DFT results

Calculations on TmMg(111) on top of CdAs2(100) with r²SCAN+rVV10 with HSE06 band edges (remark: this method failed a lab check: a barrier's change between two metals on one substrate; 4f levels left out) yield a Schottky barrier Φ_n of 0.186 eV and a Schottky barrier Φ_p of 0.723 eV.
Calculations on TmMg(110) on top of Nb2O5(100) with r²SCAN+rVV10 with HSE06 band edges (remark: this method failed a lab check: a barrier's change between two metals on one substrate; 4f levels left out) yield a Schottky barrier Φ_n of 0.465 eV and a Schottky barrier Φ_p of 3.64 eV.
With r²SCAN+rVV10 with HSE06 band edges, we obtain for HfC(100) on top of BAs(110) (remark: this method failed a lab check: a barrier's change between two metals on one substrate) a Schottky barrier Φ_n of 1.62 eV and a Schottky barrier Φ_p of 0.134 eV.
With r²SCAN with HSE06 band edges, we obtain for the InAs(110)/Mg interface (remark: this method failed a lab check: a barrier's change between two contacts on one III–V crystal; this method failed a lab check: a barrier's change between two nitrides or other such compounds on Si or Ge) a Schottky barrier Φ_n of -0.726 eV and a Schottky barrier Φ_p of 0.975 eV.
Calculations on BaPd(010) on top of cubic C(110) with r²SCAN+rVV10 with HSE06 band edges (remark: this method failed a lab check: a barrier's change between two metals on one substrate) yield a Schottky barrier Φ_n of 3.77 eV and a Schottky barrier Φ_p of 1.54 eV.
With r²SCAN+rVV10 with HSE06 band edges, we obtain for TaNi2(001) on top of monoclinic Al2O3(100), coincidence cell 2 (remark: this method failed a lab check: a barrier's change between two metals on one substrate) a Schottky barrier Φ_n of 2.13 eV and a Schottky barrier Φ_p of 4.50 eV.
Calculations on Cu(110) on top of cubic BN(110) with r²SCAN+rVV10 with HSE06 band edges (remark: this method failed a lab check: a barrier's change between two metals on one substrate) yield a Schottky barrier Φ_n of 2.70 eV and a Schottky barrier Φ_p of 3.10 eV.
With r²SCAN+rVV10 with HSE06 band edges, we obtain for Pb(111) on PbWO4(101) (scheelite structure) a Schottky barrier Φ_n of 1.78 eV.
Calculations on Cmcm Pd3Te2(010) on Pbca PdS2(001) with r²SCAN+rVV10 with HSE06 band edges (remark: this method failed a lab check: a barrier's change between two metals on one substrate) yield a Schottky barrier Φ_n of 0.322 eV and a Schottky barrier Φ_p of 0.584 eV.
With r²SCAN+rVV10 with HSE06 band edges, we obtain for TiAl3(001) on top of SrGa4O7(110), coincidence cell 2 (remark: this method failed a lab check: a barrier's change between two metals on one substrate) a Schottky barrier Φ_n of 0.232 eV and a Schottky barrier Φ_p of 4.14 eV.
With r²SCAN+rVV10 with HSE06 band edges, we obtain for HfTe2(0001) on top of CaMg2Bi2(0001) (remark: this method failed a lab check: a barrier's change between two metals on one substrate) a Schottky barrier Φ_n of 1.21 eV.
In the lab, Cu on SnO2 shows a Schottky barrier for electrons of 0.47 eV (298 K, photoresponse). Calculations on Cu(001) on top of SnO2(110) with r²SCAN+rVV10 with HSE06 band edges yield a Schottky barrier Φ_n of -0.113 eV.
Calculations on the GaSb(110)/Hf interface with r²SCAN with HSE06 band edges (remark: this method failed a lab check: a barrier's change between two contacts on one III–V crystal; this method failed a lab check: a barrier's change between two nitrides or other such compounds on Si or Ge) yield a Schottky barrier Φ_n of 0.269 eV and a Schottky barrier Φ_p of 0.268 eV.
With r²SCAN+rVV10 with HSE06 band edges, we obtain for PdTe(10-11) on top of As2Se3(010) (remark: this method failed a lab check: a barrier's change between two metals on one substrate) a Schottky barrier Φ_n of 0.931 eV and a Schottky barrier Φ_p of 1.03 eV.
Calculations on the InP(110)/Y3Si5 interface with r²SCAN with HSE06 band edges (remark: this method failed a lab check: a barrier's change between two contacts on one III–V crystal; this method failed a lab check: a barrier's change between two nitrides or other such compounds on Si or Ge) yield a Schottky barrier Φ_n of -0.0743 eV and a Schottky barrier Φ_p of 1.41 eV.
Calculations on Al(100) on top of InBr(111), coincidence cell 4 with r²SCAN+rVV10 with HSE06 band edges (remark: this method failed a lab check: a barrier's change between two metals on one substrate) yield a Schottky barrier Φ_n of 0.931 eV and a Schottky barrier Φ_p of 0.375 eV.
Calculations on Pt(001) on top of YOF(0001) with r²SCAN+rVV10 with HSE06 band edges yield a Schottky barrier Φ_n of 4.24 eV.
With r²SCAN+rVV10 with HSE06 band edges, we obtain for WC(10-10) on top of KH(100) (remark: this method failed a lab check: a barrier's change between two metals on one substrate) a Schottky barrier Φ_n of 3.94 eV and a Schottky barrier Φ_p of 0.567 eV.
Calculations on the Cd(0001)/ML HfSe2 contact with r²SCAN+rVV10 with HSE06 band edges (remark: this method failed a lab check: a barrier's change between two contacts, against spectra) yield a Schottky barrier Φ_n of 0.199 eV and a Schottky barrier Φ_p of 0.938 eV.
Calculations on Be(0001) on top of Si2N2O(010) with r²SCAN+rVV10 with HSE06 band edges (remark: this method failed a lab check: a barrier's change between two metals on one substrate) yield a Schottky barrier Φ_n of 3.47 eV and a Schottky barrier Φ_p of 3.18 eV.
With r²SCAN+rVV10 with HSE06 band edges, we obtain for NbSe2(0001) on top of Bi4Si3O12(110) (remark: this method failed a lab check: a barrier's change between two metals on one substrate) a Schottky barrier Φ_n of 2.45 eV and a Schottky barrier Φ_p of 2.38 eV.
Calculations on NbAs(101) on top of SiC(110) [F-43m] with r²SCAN+rVV10 with HSE06 band edges (remark: this method failed a lab check: a barrier's change between two metals on one substrate) yield a Schottky barrier Φ_n of 0.529 eV and a Schottky barrier Φ_p of 1.69 eV.
With r²SCAN+rVV10 with HSE06 band edges, we obtain for Ti2AlN(0001) on top of MnPS3(001) (remark: this method failed a lab check: a barrier's change between two metals on one substrate) a Schottky barrier Φ_n of 1.85 eV and a Schottky barrier Φ_p of 1.14 eV.
With r²SCAN+rVV10 with HSE06 band edges, we obtain for CuPd(110) on Ga2O3(010) (β-gallia structure) a Schottky barrier Φ_n of 1.49 eV.
With r²SCAN+rVV10 with HSE06 band edges, we obtain for monolayer PdS2 on Pb(111) (remark: this method failed a lab check: a barrier's change between two contacts, against spectra) a Schottky barrier Φ_n of 0.445 eV and a Schottky barrier Φ_p of 1.79 eV.
With r²SCAN+rVV10 with HSE06 band edges, we obtain for Ti3AlC2(0001) on top of InGaN2(100) [wurtzite (11-20)] (remark: this method failed a lab check: a barrier's change between two metals on one substrate) a Schottky barrier Φ_n of -0.284 eV and a Schottky barrier Φ_p of 1.88 eV.
Calculations on FeNi3(110) on top of trigonal SiO2(10-10) with r²SCAN+rVV10 with HSE06 band edges (remark: this method failed a lab check: a barrier's change between two metals on one substrate) yield a Schottky barrier Φ_n of 3.68 eV and a Schottky barrier Φ_p of 4.19 eV.
With r²SCAN+rVV10 with HSE06 band edges, we obtain for the AuIn2(111)/ML WSi2N4 contact (remark: this method failed a lab check: a barrier's change between two contacts, against spectra) a Schottky barrier Φ_n of 0.862 eV and a Schottky barrier Φ_p of 1.83 eV.
Calculations on the InP(110)/Ta interface with r²SCAN with HSE06 band edges (remark: this method failed a lab check: a barrier's change between two contacts on one III–V crystal; this method failed a lab check: a barrier's change between two nitrides or other such compounds on Si or Ge) yield a Schottky barrier Φ_n of 0.509 eV and a Schottky barrier Φ_p of 0.827 eV.
With r²SCAN+rVV10 with HSE06 band edges, we obtain for CuAl(001) on top of CuAlTe2(001) (remark: this method failed a lab check: a barrier's change between two metals on one substrate) a Schottky barrier Φ_n of 1.72 eV and a Schottky barrier Φ_p of 0.394 eV.
Calculations on Al(100) on top of SrO(100), coincidence cell 2 with r²SCAN+rVV10 with HSE06 band edges (remark: this method failed a lab check: a barrier's change between two metals on one substrate) yield a Schottky barrier Φ_n of 1.45 eV and a Schottky barrier Φ_p of 3.32 eV.
Calculations on Pt(111) on top of La2O2Se(0001), coincidence cell 3 with r²SCAN+rVV10 with HSE06 band edges (remark: this method failed a lab check: a barrier's change between two metals on one substrate) yield a Schottky barrier Φ_n of 2.31 eV and a Schottky barrier Φ_p of 0.951 eV.